Calculated properties

Al4Ga2AsSb5 (Pmm2) by PBEsol -> transverse acoustic velocity v_T in polycrystalline form 2.591 km s⁻¹, Θ_D (elastic) 282.6 K, reciprocal of the direction-averaged inverse hole effective mass 0.132 m_0
Zn2RuZr3 (I4/mmm), I4/mmm ordering, 67% unlike pairs by MACE-MPA-0 (machine-learned potential) -> transverse acoustic velocity v_T in polycrystalline form 2.053 km s⁻¹, Θ_D (elastic) 262.4 K